Computed values

We ran LDA on neutral oxygen in an interstitial position in ZnIn2 (Fm-3m) (periodic cell with 24 atoms) (remark: doubtful) and found that its D(E) averaged from about 0.4 eV below to about 0.4 eV above E_F is 0.342 states/eV per atom. When the (100) surface of InAl4P4As (Imm2) (7.9 Å film) is calculated with HSEsol+SOC, the calculated direct band gap is 2.232 eV. When Nb3W2Mo (P4/mmm) is calculated with PBEsol, the calculated E_gap is 0.00 eV. We ran SG4 on RuRh2CoAl4 (C2/m) and found that its atomic volume is 12.7 Å³/atom. We ran r2SCAN on the (10-11) face of Rb2Sb2Al2O7 (P-3m1) (slab thickness = 12.7 Å) and found that its E_vac − E_CBM is 2.47 eV. When a (0001)-oriented film of Ca4Pt2Pd (thickness ≈ 8 Å, indices referred to the ordered cell, Sr substituted for the outermost Ca) is calculated with r2SCAN (remark: doubtful), the work function Φ is 2.31 eV. When Rh substituting for Sn in α-SnS (Pnma) (1 in 16) is calculated with r2SCAN, the net magnetic moment of the simulation cell (spin only) is 1 Bohr magnetons and the largest local magnetic moment (spin contribution) is 0.530 Bohr magnetons. When a substitutional lanthanum impurity at the hafnium site in Co2HfSi2 (I4/mmm) (1 out of 5) is calculated with BLYP (remark: doubtful: it includes the strain energy of another functional's geometry), the substitution energy is 0.52 eV. When the (110) face of Ag7Al3 (Pmm2) (slab thickness = 9.4 Å) is calculated with r2SCAN, the surface energy σ is 0.80 J/m2. We ran r2SCAN on a substitutional vanadium impurity at the silicon site in Li2CdSiS4 (I-4) (1 out of 4) and found that its substitution energy is 0.17 eV. We ran PBEsol on MgScNiCu (F-43m) and found that its D(E) averaged from about 0.4 eV below to about 0.4 eV above E_F is 0.655 states/eV per atom. When the (110) face of RuNi2Cu2Al5 (P4/mmm) (slab thickness = 8.4 Å) is calculated with HSE06 (remark: doubtful: it includes the strain energy of another functional's geometry), the surface energy σ is 1.63 J/m2. When a sheet of MoReS4 (Pc) (2 layers) is calculated with r2SCAN+D3(BJ), the D(E) averaged from about 0.2 eV below to about 0.2 eV above E_F is 0.567 states/eV per atom. When the (010) face of Y2Rh2In (Immm) (slab thickness = 5.8 Å) is calculated with r2SCAN+D3(BJ), the D(E) averaged from about 0.2 eV below to about 0.2 eV above E_F is 0.678 states/eV per atom. When a substitutional phosphorus impurity at the aluminum site in chalcopyrite silver aluminum telluride (1 out of 8) is calculated with r2SCAN, the a-axis length is 6.386 Å, the length of lattice vector c is 12.14 Å, the average distance from the dopant site to its 4 nearest neighbors is 2.721 Å and the ΔV_atom/V_atom is 0.660 %. When the (101) face of HfTa4Si3 (I4/mcm) (slab thickness = 6.8 Å) is calculated with r2SCAN+SOC, the work function Φ is 3.99 eV.